SrPtAs (P63/mmc, hexagonal) by DFT (LDA) → lattice constant a 4.217 Å, lattice constant c 8.819 Å, density 8.747 g/cm³, mean distance to the nearest neighbour 2.718 Å, mean distance from Sr to its 12 nearest neighbours 3.284 Å [lab value: a = 4.246, c = 8.967 Å (modified Ni2In type)]